## Li2Cu2Al [R-3m], (0001) surface
r²SCAN results
surface energy per unit area: 0.58 J m⁻²